Computed values

Calculations on a C atom (in C6H20HfN3O3Sn; bonded to 3 H and N; one of 6 alike) of the adsorbed product of the step Hf-O-H* + Sn(NMe2)4 → Hf-O-Sn(NMe2)3* + HNMe2 (earlier: HfCl4 binds at O-H and loses Cl as HCl, then H2O replaces the grafted group's Cl with OH, releasing HCl (three times)) on α-cristobalite SiO2(101) with 4.9 single silanols per nm² (coverage 0.61 per nm²) with r²SCAN ΔSCF on r²SCAN+rVV10 geometries (remark: its lab check passed, but had no case like this; the product may have lower forms) yield a C 1s core-electron binding energy (CEBE) from the adsorbate-free substrate's vacuum level on a scale anchored to one measured line of 291.42 eV.
With r²SCAN ΔSCF on r²SCAN+rVV10 geometries, we obtain for a C atom (in C2H5S; bonded to 3 H and C) of the adsorbed product of the step OH* + EtSH → SEt* + H2O on hydroxylated α-Al2O3(0001) termination with 15.3 μ-OH/nm² (coverage 0.73 per nm²) (remark: its lab check passed, but had no case like this; the product may have lower forms) a C 1s core-electron binding energy (CEBE) from the adsorbate-free substrate's vacuum level on a scale anchored to one measured line of 289.17 eV.
Calculations on a C atom (in CH4, which has no bond to the surface; bonded to 4 H) of reacted AlMe2(OiPr) (split into C4H10AlO (on Ru) and CH4 (with H from the slab, with no bond to the surface)) on Ru(0001), with a full layer of H in fcc hollows (coverage 0.99 per nm²) with PBEsol ΔSCF on r²SCAN+rVV10 geometries (remark: its lab check passed, but had no case like this; other products may be lower; the hole is probably overscreened in this small cell) yield a BE(C 1s) relative to the Fermi edge with single-line experimental calibration of 284.50 eV.
With r²SCAN ΔSCF on r²SCAN+rVV10 geometries, we obtain for a C atom (bonded to 3 H and Al) of intact adsorbed AlMe2(OiPr) on clean Mo(110) (coverage 0.89 per nm²) (remark: its lab check passed, but had no case like this; at best metastable, as a reacted form is lower) a BE(C 1s) relative to the Fermi edge with single-line experimental calibration of 283.47 eV.
With PBEsol ΔSCF on r²SCAN+rVV10 geometries, we obtain for a C atom (in C6H16NSi; bonded to H, N and 2 C; one of 2 alike) of reacted SiH3(NiPr2) (split into C6H16NSi (on O) and H (on Hf)) on bare monoclinic HfO2(-111) (coverage 0.76 per nm²) (remark: its lab check passed, but had no case like this; other products may be lower) a C 1s core-electron binding energy (CEBE) from the adsorbate-free substrate's vacuum level on a scale anchored to one measured line of 291.14 eV.
Calculations on a C atom (in C4F5; bonded to 2 C and F) of reacted hexafluorobutadiene (split into C4F5 (on Ti) and F (on Ti)) on bare TiN(100) (coverage 0.86 per nm²) with RPBE ΔSCF on r²SCAN+rVV10 geometries (remark: its lab check passed, but had no case like this; other products may be lower) yield a BE(C 1s) relative to the Fermi edge with single-line experimental calibration of 287.15 eV.